* rhombohedral Zr₂Al₄C₅ (R3̄m, #166), Ru incorporated on the Zr sublattice (Ru(Zr)), on 1 of 8 sublattice sites: MS1 N(E) within ~0.4 eV of EF 0.208 states/eV per atom
* tetragonal InPt₆W (P4/mmm, #123), neutral Pt-on-W antisite defect (Pt(W)), simulation box of 32 atoms: r²SCAN+SOC N(E) within ~0.4 eV of EF 0.561 states/eV per atom
* Mg2Sc2Au2AgZn (P-4m2), neutral Au-on-Zn antisite, 32-atom cell: PBEsol N(E) within ~0.4 eV of EF 0.527 states/eV per atom
* tetragonal GaCuCa₄ (I422, #97), neutral vacancy on the Cu sublattice (V(Cu)), simulation box of 24 atoms: PBEsol N(E) within ~0.4 eV of EF 0.916 states/eV per atom
* hexagonal Co₇Rh₃ (P6̄m2, #187), Zn incorporated on the Co sublattice (Zn(Co)) (site 3 of 4), Zn doping level: 14.3%: PBEsol N(E) within ~0.4 eV of EF 1.093 states/eV per atom, electron spin polarization in an energy window around EF -21.59 %, net spin magnetisation per cell 11.49 μB, maximum site-projected spin moment 1.821 μB
* LaScP (I4/mmm), Zr substituting for Sc, 10% Zr: r²SCAN-L N(E) within ~0.4 eV of EF 1.164 states/eV per atom
* orthorhombic Al₄Pt₃IrSr₂ (C222, #21), Zn incorporated on the Pt sublattice (Zn(Pt)) (4-fold site), on 1 of 9 sublattice sites: HSE06 N(E) within ~0.4 eV of EF 0.394 states/eV per atom
* tetragonal Co₂CuTe₄ (I4₁/amd, #141), neutral Cu self-interstitial (Cuᵢ), simulation box of 28 atoms: HISS N(E) within ~0.4 eV of EF 0.200 states/eV per atom
* TiPd9Al2 (P4/mmm), Pt substituting for Pd (site 3 of 4), 1 in 36: PBEsol N(E) within ~0.4 eV of EF 0.617 states/eV per atom
* orthorhombic IrCoLa (Imma, #74), Pt incorporated on the Co sublattice (Pt(Co)), Pt doping level: 25%: HSE06 N(E) within ~0.4 eV of EF 0.544 states/eV per atom
* orthorhombic WNb₂Si₆ (C222, #21), neutral Nb-on-W antisite defect (Nb(W)), simulation box of 36 atoms: HSE06 N(E) within ~0.4 eV of EF 0.233 states/eV per atom
* tetragonal titanium trialuminide (TiAl₃) (I4/mmm, #139), Nb incorporated on the Al sublattice (Nb(Al)) (site 3 of 5), Nb doping level: 4.17%: PBEsol N(E) within ~0.4 eV of EF 0.441 states/eV per atom
* μ-Co₇Ta₆, Ni incorporated on the Co sublattice (Ni(Co)) (6-fold site), on 1 of 28 sublattice sites: HSE06 N(E) within ~0.4 eV of EF 0.565 states/eV per atom
* WTiSi2C4 (P3m1): r2SCAN N(E) within ~0.4 eV of EF 0.260 states/eV per atom
* AgSeO3, sheet: TM N(E) within ~0.4 eV of EF 0.419 states/eV per atom
* In7As2Sb5 (C2/m), neutral In vacancy (site 1 of 4), 42-atom cell: HSE06 N(E) within ~0.4 eV of EF 0.333 states/eV per atom
* hexagonal Al₂Cu₃Y (P6/mmm, #191), neutral vacancy on the Al sublattice (V(Al)), simulation box of 54 atoms: rev-vdW-DF2 N(E) within ~0.4 eV of EF 0.480 states/eV per atom
* tetragonal Ni₂PdSc (P4/mmm, #123): AM05 N(E) within ~0.4 eV of EF 0.953 states/eV per atom, electron spin polarization in an energy window around EF -21.95 %, maximum site-projected spin moment 0.223 μB
* hexagonal In₃Sc₁₀Te₃ (P6̄2m, #189), neutral vacancy on the Sc sublattice (V(Sc)) (next to 3 In, 2 Sc and 3 Te), simulation box of 32 atoms: r²SCAN+rVV10 N(E) within ~0.4 eV of EF 0.738 states/eV per atom
* orthorhombic Pt₄Ni₄NbTa₃ (Pmm2, #25): r2SCAN N(E) within ~0.4 eV of EF 0.623 states/eV per atom
* monoclinic Ru₆Ta₅Zr (P2/m, #10): rMS-RPBEl N(E) within ~0.4 eV of EF 0.671 states/eV per atom
* Pd2NiSe4 (Imma), neutral Ni-on-Se antisite (next to 2 Ni and 2 Pd), 28-atom cell: optPBE-vdW N(E) within ~0.4 eV of EF 0.581 states/eV per atom
* tetragonal V₂TaHfGe₂ (P4mm, #99): r²SCAN+D3(BJ)-ATM N(E) within ~0.4 eV of EF 0.423 states/eV per atom
* tetragonal InCuPt₂ (I4/mmm, #139): r2SCAN N(E) within ~0.4 eV of EF 0.280 states/eV per atom
* Sc5Sb3S (P-31m), Cl substituting for S, 1 in 6: HSE06 N(E) within ~0.4 eV of EF 0.515 states/eV per atom
* cubic Co₇V (Fm3̄m, #225): r²SCAN+rVV10 (remark: doubtful) N(E) within ~0.4 eV of EF 0.825 states/eV per atom, electron spin polarization in an energy window around EF -68.14 %, maximum site-projected spin moment 2.045 μB
* β-zirconium monosilicide (Cmcm, #63): LDA N(E) within ~0.4 eV of EF 0.349 states/eV per atom
* Hf2IrNi3Si4 (P-4m2), Al substituting for Ni (8-fold site), 1 in 12: r²SCAN+rVV10 N(E) within ~0.4 eV of EF 0.324 states/eV per atom
* monoclinic Ti₆C₃N₂ (C2/m, #12), B incorporated on the C sublattice (B(C)) (site 1 of 2), on 1 of 9 sublattice sites: PBEsol N(E) within ~0.4 eV of EF 0.354 states/eV per atom
* Pt7Cu (Fm-3m), Co substituting for Pt (next to 12 Pt), 1 in 28: PBEsol N(E) within ~0.4 eV of EF 1.133 states/eV per atom, electron spin polarization in an energy window around EF -5.15 %, maximum site-projected spin moment 1.995 μB
* monoclinic CrMo₈W₂ (C2/m, #12): MS1 N(E) within ~0.4 eV of EF 0.597 states/eV per atom
* hexagonal BiIn₂Ni₃ (P6̄m2, #187), neutral Ni-on-Bi antisite defect (Ni(Bi)), simulation box of 36 atoms: N12 N(E) within ~0.4 eV of EF 0.596 states/eV per atom